DFT results

At the HSE06 level, a S_N-Ga_Al pair in 2H-AlN (charge 0, spin 1/2, about Cs symmetry, nucleus: Al with 4 N at 1.87 to 1.90 Å, 4.93 Å from the atom with the most spin, mean of 2 alike) shows a quadrupole coupling eQVzz/h of ²⁷Al of 2.28 MHz, a field-gradient asymmetry η of 0.86, a net spin on the atom (in its Voronoi cell) of 0.009 electrons, a net s spin on the atom (in its PAW sphere) of 0.004 electrons, a net p spin on the atom (in its PAW sphere) of 0.003 electrons and a net d spin on the atom (in its PAW sphere) of 0.001 electrons.

At the PBEsol on HSE06 geometries level, Tc_Al in alpha-Al2O3 in R-3c (charge -1, spin 1/2, about C3 symmetry, nucleus: Al with 6 O at 1.84 to 2.02 Å, 2.76 Å from the atom with the most spin, mean of 3 alike) shows a quadrupole coupling eQVzz/h of ²⁷Al of -1.37 MHz and a net spin on the atom (in its Voronoi cell) of 0.002 electrons.